DFT results

formula	space group	case	functional	remark	result
CdAu	R-3m	-	DFT-PBEsol	-	density of states within about 0.2 eV of the Fermi energy 0.307 states/eV per atom; Voigt–Reuss–Hill shear modulus 20.68 GPa; Hill Young's modulus EH 58.63 GPa; C11 139.7 GPa; C12 101.0 GPa; C13 102.9 GPa
ScFe2WN	P4/mmm	-	WC	-	density of states within about 0.4 eV of the Fermi energy 0.788 states/eV per atom; largest on-site spin moment 1.994 μB
SrSiAs2	I-42d	-	PET-OMat-S (machine-learned potential)	without LO-TO splitting	ω_max(Γ) 388 cm⁻¹
Ga3AlMg2O8	R-3m	strained +1.5% in shear between [11-20] and [1-100]	DFT-PBEsol	-	frequency of the lowest Γ-point optical mode (negative values denote imaginary frequencies) 132.7 cm⁻¹; average electronic part of the relative permittivity 3.586; polarization-averaged long-wavelength refractive index 1.894
Zr2TaIn	P4/mmm	-	DFT-HSE06	without LO-TO splitting	ω_max(Γ) 191 cm⁻¹
Ti3C	Cmmm	-	DFT-r2SCAN	-	density of states within about 0.2 eV of the Fermi energy 0.685 states/eV per atom; mean Fermi velocity ⟨vF⟩ 2.874 10⁵ m/s; ħω_p (directional average) 3.596 eV; orientationally averaged ρλ figure of merit 12.96 10⁻¹⁶ Ω m²
In3SbSe2	Immm	at 0.5 gigapascals	r²SCAN+SOC	-	V/N 25.9 A^3/atom
Co4NbTa3Ge4	P-43m	uniaxial [110] strain of +1%	SG4	-	frequency of the lowest Γ-point optical mode (negative values denote imaginary frequencies) 119.0 cm⁻¹
Al5Nb	P6_322	-	DFT-HSE06	-	density of states within about 0.4 eV of the Fermi energy 0.446 states/eV per atom
AlCo3Ti2	R-3m	-	PET-OMat-S (machine-learned potential)	-	C44 65.63 GPa; Poisson's ratio (Hill) 0.289; longitudinal sound velocity vl (polycrystalline) 6.631 km s⁻¹; transverse sound velocity vt of the polycrystalline aggregate 3.614 km s⁻¹; θD^el 512.2 K
SnCdAgCuSSe3	P1	-	PET-OMAD-S (machine-learned potential)	-	transverse sound velocity vt of the polycrystalline aggregate 1.702 km s⁻¹; θD^el 196.4 K
Ga4InPAs4	R3m	at 3 gigapascals	DFT-r2SCAN	-	frequency of the lowest Γ-point optical mode (negative values denote imaginary frequencies) 37.99 cm⁻¹
Cs2SrF4	I4/mmm	+1% biaxial strain in the (001) plane, other dimensions held	DFT-r2SCAN	without LO-TO splitting	ω_max(Γ) 348 cm⁻¹
SnCdAg2S2Se2	Fmm2	-	SevenNet-l3i5 (machine-learned potential)	-	frequency of the lowest Γ-point optical mode (negative values denote imaginary frequencies) 34.19 cm⁻¹
HfIn3Sc3Se8	R-3m	-	DFT-PBEsol	without LO-TO splitting	ω_max(Γ) 269 cm⁻¹
Ti2Sn3S7Se3	P3m1	+1.5% uniaxial strain along [11-20], other dimensions held	r²SCAN+D3(BJ)	-	strain energy per atom 2.063 meV/atom; uniaxial stress σ (positive in tension) 1.927 GPa
MoW2TaN4	Amm2	-	HSE12s	-	calculated band gap 0.00 eV
NbMg4S3O2	Cm	-	DFT-r2SCAN	-	V/N 14.6 A^3/atom
GaCuNiLa	R3m	-	vdW-DF-cx	-	density of states within about 0.2 eV of the Fermi energy 0.727 states/eV per atom; mean Fermi velocity ⟨vF⟩ 3.830 10⁵ m/s
ordered HfSe1.75S0.25	Cm	-	DFT-HSE06	-	calculated Eg (direct) 1.246 eV
ordered Sr0.5Ba0.5Br	R-3m	with the lattice vectors of SrCaBr2	DFT (LDA)	without LO-TO splitting	ω_max(Γ) 211 cm⁻¹
Zn4S2SeTe	P-4m2	-	DFT-PBEsol	-	formation energy -0.64 eV/atom
Al3RhCo2	P4/mmm	-	r²SCAN+rVV10	-	magnetization M 0.09 μB/atom
Mn4TiNb	F-43m	-	PBEsol+DMFT	-	calculated band gap 0.00 eV